First-principles data

| formula | space group | theory | ΔHf [eV per atom] | experimental value |
|---|---|---|---|---|
| Sr2Cu6As5 | I4/mmm | r²SCAN | -0.47 | - |
| CdS3Zn2 | Cc, No. 9 | r²SCAN+rVV10 | -0.91 | - |
| CaHf4O12Sr3 | Pm, No. 6 | HSE06 | -3.45 | - |
| CrCo2 | Cmcm | r²SCAN | 0.24 | - |
| Cd3O7Ti2 | Cmc21, No. 36 | HSE06 | -2.12 | - |
| Ag3AsS4 | Pmn21, No. 31 | r²SCAN | -0.15 | - |
| BiMn2O6Sr | I4mm, No. 107 | r²SCAN+rVV10 | -2.23 | - |
| Au3Bi4Nd3 | I-43d, No. 220 | r²SCAN+rVV10 | -0.86 | - |
| MgTi4N5 | C2/m | r²SCAN | -1.80 | - |
| ErGe6Mn6 | P6/mmm, No. 191 | r²SCAN | -0.29 | - |
| SrTi6O13 | P-1 | r²SCANh | -3.38 | - |
| K3SbTe3 | P213, No. 198 | r²SCAN | -0.95 | - |
| Mo4Sc3 | I4/mmm, No. 139 | PBEsol | 0.01 | - |
| CuAu-ordered AsGa2P | - | HSE06 | -0.48 | - |
| rhombohedral Sb2Te3 | R-3m | optB86b-vdW | -0.12 | formation enthalpy = -56.5 kJ/mol, or -0.117 eV/atom (rhombohedral, 298 K) |
| stannite Cu2GeHgTe4 | I-42m, No. 121 | r²SCAN+rVV10 | -0.12 | - |